Computed values

1. pristine bixbyite-type In2O3(111), C atom (bonded to N and 2 C) of intact adsorbed aniline, adsorption density 0.56 nm⁻²: r²SCAN ΔSCF on r²SCAN+rVV10 geometries (remark: not checked against measurements) core-level C 1s binding-energy shift (relative to C bonded to N and 2 C in gaseous aniline) 0.43 eV, initial-state part of the C 1s shift (relative to C bonded to N and 2 C in gaseous aniline) 1.78 eV, final-state (screening) part of the C 1s shift (relative to C bonded to N and 2 C in gaseous aniline) -1.35 eV
2. amorphous In-Zn oxide (In:Zn = 1:2), In atom (bonded to 6 O; to 5 O without the defect; 2.68 Å from the defect) at interstitial H (charge -1; as a hydroxyl; nearest metals Zn at 2.4 Å, In at 2.5 Å, Zn at 2.6 Å, In at 2.7 Å and Zn at 2.7 Å): r2SCAN (remark: such values missed their lab check, which had only other elements; a learned potential made the glass; it may ionize in a larger cell; metals trap two of the electrons, and in HSE06 such forms are almost never as stable as charge +1) quadrupole coupling C_Q of ¹¹⁵In 208 MHz, field-gradient asymmetry η 0.52